Within PBEsol, Zn2SnGeP4 (space group I-4) (under +3.6% shear between [100] and [001]) is found to have a wavenumber of the lowest-lying optical phonon at the Brillouin zone centre (negative if imaginary) of 85.28 cm^-1.
Ti2RuSi2 (space group Immm) was studied in HSE06, where its heat of formation equals -0.82 eV atom⁻¹.
Cd4HgSSeTe3 (space group Cm) was studied in SevenNet-0 (machine-learned potential), where its Hill-averaged shear modulus GH equals 9.71 GPa, its Young's modulus (Voigt–Reuss–Hill average) equals 26.67 GPa, its maximum zone-centre phonon frequency ω_max of the modelled cell equals 225.9 cm^-1, its mixing energy relative to Cd5SSeTe3 and Hg5SSeTe3 in the Cm structure equals -10.29 meV per atom, its Poisson's ratio νH in the Hill approximation equals 0.374 and its polycrystalline P-wave velocity equals 2.887 km/s.
LaNiBi (space group P63/mmc) was studied in PBEsol (remark: without LO-TO splitting), where its highest-frequency Γ mode without LO–TO splitting equals 192 cm^-1.
Within r2SCAN, NaDyS2 (space group R-3m) is found to have a magnetic moment of 1.25 μB/atom.
Hf6Sc2In (space group Immm) was studied in MACE-MPA-0 (machine-learned potential), where its bulk modulus K equals 92 GPa.
Fe2Mn5CoAl4 (space group I4mm) was studied in PBEsol (remark: doubtful), where its magnetic moment equals 0.82 μB/atom.
WAu3 (space group Pmmm) was studied in PBEsol (remark: without LO-TO splitting), where its highest-frequency Γ mode without LO–TO splitting equals 166 cm^-1.
Within PBEsol, K2Na2TiTe4 (space group C222) ((100) biaxial strain, ε = -2%) is found to have a strain energy per atom of 1.458 meV per atom and a ⟨σ∥⟩ (tension positive) of -0.315 GPa.
ZrSn3S8 (space group R-3m) was studied in r2SCAN+rVV10, where its electron effective mass m* equals 0.44 m0.
Within WC, ZrSc2Pt3Pd3In3 (space group Imm2) is found to have a density of states within about 0.4 eV of the Fermi energy of 0.524 states/eV per atom.
Within HSE06, CdGa4P4Se (space group R3m) is found to have a calculated Eg (direct) of 2.085 eV.